Computed values

GFN1-xTB (tight binding) predicts that Pb3HgSe4 (lead mercury selenide) (P4/mmm, #123) has a polycrystalline shear modulus in the Voigt-Reuss-Hill approximation of 43.15 GPa, an isotropic Young's modulus in the Voigt–Reuss–Hill (VRH) scheme of 111.2 GPa, a second-order elastic constant C11 of 145.8 GPa, a second-order elastic constant C12 of 109.2 GPa, a second-order elastic constant C13 of 10.47 GPa and a second-order elastic constant C33 of 235.0 GPa.
HSE06 predicts that Sr2LuWO6 (strontium lutetium tungsten oxide) (C2/m, #12) has an elastic-constant Debye temperature T_D of 366.2 K.
HSE06 predicts that Hf3B4 (Immm) (remark: without LO-TO splitting) has a maximum zone-center phonon frequency (no LO-TO splitting) of 750 cm-1.
optB86b-vdW predicts that intermetallic Ta10NiIr (P-1, #2) (remark: doubtful: it includes the strain energy of another functional's geometry) has a mixing energy relative to Ta5Ir and Ta5Ni in the C2/m structure of -1.751 meV per atom.
r2SCAN gives Na2GeMoN4 (I-4, #82) (-1.6% [001] uniaxial strain) an average volume per atom of 14.1 Å^3/atom.
r2SCAN gives Zn5S2Se3 (Imm2) (+1.2% uniaxial strain along [010]) an a of 3.928 angstrom, a b lattice parameter of 19.88 angstrom, a unit-cell edge length c of 5.511 angstrom, a density of 4.846 g/cc, a mean distance to the closest neighbouring atom of 2.375 angstrom and a shortest S–neighbor distance in the first coordination shell of 2.340 angstrom.
MACE-MPA-0 (machine-learned potential) predicts that orthorhombic BaSi2 (Pnma) (+1.6% biaxial strain in the (010) plane) has an energy difference ΔE with respect to the unstrained lattice of 2.908 meV per atom and a half-trace of the in-plane stress tensor (compression negative) of 0.961 GPa.
GAM gives intermetallic TaRhAl (Imma, #74) a formation enthalpy of -0.56 eV atom⁻¹.